Computed values

Task: estimate the HSE06@PBE result for PtNaRbI6 (#216).
Answer: theoretical bandgap energy 0.87 eV